DFT results

According to transition-state theory on r2SCAN+rVV10, the reaction O-H* + MoCl5 → O-MoCl4* + HCl at a full inhibitor layer of (tert-butyl)(dimethylamino)dimethylsilane (bound by SiMe2(tBu)(NMe2) + H* → SiC6H15* + C2H7N; 2.1 per nm²), less one molecule per cell, on amorphous SiO2 with 4.1 OH per nm² (1.45 nm² cell, gas at 10 Pa) (remark: not checked against measurements; one patch of a glass that a learned potential made; the slab has a lower form; with estimated vibrations) has a log10 of the desorption rate constant of the gaseous product in s⁻¹ at 400 °C of 10.8 and a lg of the reactive collision probability at the surface at 400 °C of -5.6.